DFT results

1. bare W(110), reaction [C5H14NSi]* + AlMe3 → Me* + [C5H14NSi]AlMe2* (AlMe3 = trimethylaluminium) at a full inhibitor layer of (dimethylamino)trimethylsilane (bound by SiMe3(NMe2) → SiC5H14N* + ½ H2; 2.0 per nm²), 1.48 nm² cell, gas at 10 Pa: transition-state theory on r2SCAN+rVV10 (remark: not checked against measurements; from a constrained structure, not a true saddle; with estimated vibrations) log10 of the prefactor of the reaction from the adsorbed state in s⁻¹ at 250 °C 9.7, log10 of the first-order rate constant for reaction of the adsorbed species, in s⁻¹, at 250 °C 8.9
2. amorphous In-Ga-Zn-O (In:Ga:Zn = 2:1:1), O atom (neighbours In at 2.05 Å (which has 5 O), Ga at 2.07 Å (5 O), In at 2.24 Å (6 O), In at 2.31 Å (5 O)), defect-free, quenched sample 1, 1 eV broadening, energy scale calibrated to ZnO's measured peak: r2SCAN with half a core hole (remark: not checked against measurements; a learned potential made the glass) absolute height of the 1st of 3 peaks in the oxygen K-edge absorption spectrum 1.35 Mb, O K-edge XAS peak cross-section (peak 2 of 3) 1.09 Mb, σ<sub>peak</sub> (O K-edge XAS, peak 3 of 3) 0.44 Mb
3. gas-phase reaction GaMe2(iPr) → GaMe2 + iPr: a collision-limit estimate on PBE0-D3(BJ) (remark: not checked against measurements) log10 of an upper bound on the high-pressure rate constant in s⁻¹ at 200 °C -9.8, log10 of an upper bound on the high-pressure rate constant in s⁻¹ at 300 °C -4.8, log10 of an upper bound on the high-pressure rate constant in s⁻¹ at 400 °C -1.3
4. an O vacancy near the interface of amorphous HfO2 on amorphous Al2O3, 5.0 Å into the amorphous Al2O3 from interface 1, total charge 0, reaction: the O vacancy + H2 → 2 H on its cations: r2SCAN+rVV10 (remark: one path at one site in one model; may include a change elsewhere in the stack; not checked against measurements) E<sub>TS</sub> − E<sub>IS</sub> 0.53 eV, reverse reaction barrier 3.63 eV, energy of reaction (final minus initial state) -3.11 eV
5. amorphous InGaZnO<sub>4</sub> quenched at 3 K/ps, O atom (neighbours Ga at 1.83 Å (which has 4 O), Zn at 1.92 Å (4 O), Zn at 1.93 Å (4 O)), defect-free, quenched sample 1, 1 eV broadening, energy scale calibrated to ZnO's measured peak: r2SCAN with half a core hole (remark: not checked against measurements; a learned potential made the glass) absolute height of the 1st of 2 peaks in the oxygen K-edge absorption spectrum 1.30 Mb, O K-edge XAS peak cross-section (peak 2 of 2) 0.43 Mb
6. β-Si<sub>3</sub>N<sub>4</sub> (0001) with surface densities of 6.0 nm⁻² for NH<sub>2</sub> and 6.0 nm⁻² for NH, surface N atom (bonded to H and Si, and to Hf of the adsorbate; accepting an H bond from N; 0.1 Å above the adsorbate-free surface's top heavy atom) beside the adsorbed product of the step N-Hf(NMe2)3* + N2H4 → N-Hf(NMe2)2(NHNH2)* + HNMe2 (earlier: Hf(NMe2)4 binds at N-H and loses NMe2 as HNMe2), coverage 0.67 per nm²: r2SCAN ΔSCF on r2SCAN+rVV10 geometries (remark: its lab check passed, but had no case like this; the product may have lower forms) N 1s core-electron binding energy (CEBE) from the adsorbate-free substrate's vacuum level on a scale anchored to one measured line 400.30 eV, ΔE<sub>B</sub>(N 1s) relative to the substrate line -0.12 eV, initial-state term of ΔE<sub>B</sub>(N 1s) relative to the substrate line -0.21 eV, screening component of the substrate-referenced nitrogen 1s binding-energy shift 0.09 eV
7. homogeneous gas-phase silylation step Al(C<sub>2</sub>H<sub>5</sub>)<sub>3</sub> + SiH<sub>4</sub> → Al(C<sub>2</sub>H<sub>5</sub>)<sub>2</sub>(SiH<sub>3</sub>) + C<sub>2</sub>H<sub>6</sub>: transition-state theory with Eckart tunneling on ωB97M-V//ωB97X-D3(BJ) (remark: not checked against measurements) log10 of the reaction efficiency k/k<sub>coll</sub> at 100 °C in the high-pressure limit -20.7, log10 of the reaction efficiency k/k<sub>coll</sub> at 200 °C in the high-pressure limit -17.2, log10 of the reaction efficiency k/k<sub>coll</sub> at 300 °C in the high-pressure limit -14.9, log10 of the reaction efficiency k/k<sub>coll</sub> at 400 °C in the high-pressure limit -13.2
8. wurtzite BeO (P63mc), interstitial H, charge +1, C3v symmetry, local vibrational mode: the only one, mainly a stretch of O-H: r²SCAN Δω<sub>harm</sub> (H→D at the defect) -1063.1 cm⁻¹, harmonic H/D frequency ratio with the defect's H replaced by D 1.378, ¹⁶O → ¹⁸O isotope shift of the harmonic frequency for an O atom 0.96 Å from the defect H atom -10.9 cm⁻¹
9. adsorbate-free Al (111) facet, Si atom (in C2H6Si; bonded to 2 C, and to 2 Al of the surface) of the adsorbed product of the step SiMe3* → SiMe2* + Me* (earlier: SiMe3(NMe2) dissociates at its bond to NMe2), coverage 0.91 per nm²: r2SCAN+rVV10 (remark: the product may have lower forms) silicon–carbon bond length 1.92 angstrom, minimum adsorbate–substrate bond length d(Si–Al) 2.50 angstrom, d<sub>max</sub>(Si–Al) to the surface 2.63 angstrom, perpendicular height above the outermost heavy atom of the adsorbate-free substrate 2.1 angstrom
10. AlN(0001) with 1.0 × 10¹⁴ HF/cm² adsorbed on an initial termination of 75% Al–NH<sub>2</sub> and 25% Al–NH<sub>3</sub>, 1.00 nm² cell: rev-vdW-DF2//r2SCAN+rVV10 (remark: the polar slab has an unscreened field) vacuum level shift relative to the unmodified surface, referenced to the electrostatic potential deep in the slab 0.02 eV
11. gaseous TiMe: r2SCAN-D4//PBE0-D3(BJ) BS-doublet energy relative to the quartet state 46.0 kJ/mol
12. CpH adsorbed on Si-terminated ZrSi2(021) (axes c < a < b): rev-vdW-DF2 change in zero-point vibrational energy (ZPVE) upon adsorption 0.03 eV, net Bader charge of the adsorbate -1.14 e, ΔΦ<sub>ads</sub> at an area of 0.92 nm² per adsorbate -0.84 eV, highest-frequency harmonic mode of the adsorbate 3016 cm⁻¹
13. Ne/1H-MoS<sub>2</sub> (one Ne atom, pristine free-standing monolayer): HSE06-D3(BJ) on r2SCAN+rVV10 geometries (remark: r2SCAN+rVV10 missed its lab check on the few such cases measured; partly strain, at r2SCAN+rVV10's lattice constant) permeation transition-state energy relative to the gas phase 8.51 eV, penetration barrier relative to the physisorption minimum 8.56 eV, maximum energy along the penetration path relative to the in-pore well 0.001 eV
14. zircon (ZrSiO<sub>4</sub>), silicon vacancy defect (Vac<sub>Si</sub>), charge -4, atom: O with 2 Zr at 1.90 to 2.01 Å, 1.8 Å from the defect: r2SCAN ΔSCF (remark: such values missed their lab check) binding-energy shift of the O 1s photoemission peak from its position in the defect-free material -3.27 eV, initial-state O 1s binding-energy shift with respect to the pristine crystal -2.62 eV, final-state term of the O 1s CLS (referenced to the defect-free bulk) -0.65 eV
15. CH3O adsorbed on Mo(110) precovered with 7.1 F per nm², 1.12 nm² cell: rev-vdW-DF2 (remark: this method missed its lab check on clean surfaces) formation energy taking CH<sub>4</sub>(g), H<sub>2</sub>O(g) and H<sub>2</sub>(g) as reference states -0.40 eV, shift in adsorption energy vs. the clean surface (positive if weaker) 0.13 eV
16. Cl-covered Si(111), reaction SiCl2(g) + Cl* → SiCl3* (insertion in a surface bond) at a surface Si atom, 1.15 nm² cell: HSE06-D3(BJ)//r2SCAN+rVV10 (remark: not checked against measurements) pre-reaction adsorption energy, negative when bound -0.35 eV, reaction energy relative to the separated reactants -0.99 eV
17. cubic scandium trialuminide (Al<sub>3</sub>Sc) (Pm-3m, cubic), jump of one matrix scandium atom into an adjacent vacant scandium site, 4.09 Å jump with fractional vector 1, 0, 0: LAK + a wind-force scattering model (remark: the same calculation in r2SCAN missed its lab check; may depend on the cell's size; another atom leaves its site on the way; its sign is often wrong in transition metals) wind effective valence times resistivity, K, with the current parallel to the atomic jump (negative sign for a wind force along the electron flow) -272 μΩ cm
18. HfO<sub>2</sub>(-111) (monoclinic, hydroxylated, 2.3 terminal OH nm⁻² + 2.3 bridging OH nm⁻²), surface O atom (bonded to Hf, and to Si of the adsorbate; accepting an H bond from O; level with the adsorbate-free surface's top heavy atom) beside the adsorbed product of the step O-H* + SiCl4 → O-SiCl3* + HCl, coverage 0.76 per nm²: r2SCAN+rVV10 (remark: the product may have lower forms) oxygen–hafnium bond length 2.05 angstrom, interatomic distance of the O-Si bond (substrate to adsorbate) 1.63 angstrom, H···A hydrogen-bond length (accepted from O) 1.90 angstrom
19. substitutional I impurity at a lattice site 2.3 Å beneath the (111) surface of Pt: rev-vdW-DF2 (remark: this method missed its lab check on pure metals) formation energy of substitutional I on the Pt site relative to HI(g) − 1/2 H<sub>2</sub>(g) and Pt(s) 1.42 eV, segregation energy E<sub>seg</sub> with respect to the same type of site at a depth of 4.6 Å (negative if this site is favoured) -0.54 eV
20. bixbyite In2O3 (Ia-3), P on O's site, net spin 1 μB at charge +4 and 0 μB at charge +3: HSE (remark: it has rearranged away from the named sites; one charge is never the lowest (negative U); one vibration describes it poorly; the host also self-traps holes; such barriers missed their lab check, and real ones can be far lower) classical barrier for hole capture at charge state +3 (configuration-coordinate diagram) 0.04 eV, Marcus activation energy for hole capture by the defect in charge state +3 0.05 eV
21. a-Si:H (10% H, H<sub>12</sub>Si<sub>108</sub> cell), reaction Si-H + H2 → Si-H + H2 of one molecule with one Si-H bond, at the bond with the lowest transition state found: rev-vdW-DF2 on r2SCAN+rVV10 geometries (remark: barely checked against measurements; a learned potential made the glass; probably about 0.2 eV too low, to judge by coupled cluster on molecules; a higher saddle may lie on the way) transition-state energy above the molecule's lowest state beside the bond 1.94 eV
22. an isolated pair of neutral Mo and La atoms, lowest electronic state found, relative to the separate atoms: scalar-relativistic MP2 (remark: not checked against measurements) interaction energy ΔE<sub>int</sub> at 0.8 Å 642.9 eV, interaction energy ΔE<sub>int</sub> at 1 Å 259.6 eV, interaction energy ΔE<sub>int</sub> at 1.1 Å 163.6 eV, interaction energy ΔE<sub>int</sub> at 1.2 Å 103.9 eV, interaction energy ΔE<sub>int</sub> at 1.3 Å 65.11 eV, interaction energy ΔE<sub>int</sub> at 1.4 Å 39.19 eV
23. electron-attachment-induced fragmentation of vapor-phase CHFCl<sub>2</sub> into CHFCl⁻ and neutral Cl: PBE0-D3(BJ)//ωB97X-D3(BJ) (remark: not checked against measurements) minimum energy thermochemically required for the reaction at 0 K 2.43 eV
24. CHCHCC on Al/Co-terminated CoAl(110): r2SCAN+rVV10//rev-vdW-DF2 (remark: the same calculation in rev-vdW-DF2 missed its lab check; the slab's lower magnetic state isn't used) ΔE<sub>f</sub> [CH<sub>4</sub>(g)/H<sub>2</sub>(g) reference] 5.28 eV